DFT results

We ran r2SCAN+rVV10 on SnO(OH)2 (Cm) and found that its net magnetic moment is 0.00 μB per atom.
We ran r²SCAN on AlZr2 (P-6m2, hexagonal) and found that its net magnetic moment is 0.72 μB per atom.
When HfNb2B2C (Cmmm) is calculated with r²SCAN, the net magnetic moment is 0.00 μB per atom.
We ran PBE on Mg2Si (dimagnesium silicide) (Cmcm, orthorhombic) and found that its net magnetic moment is 0.00 μB per atom.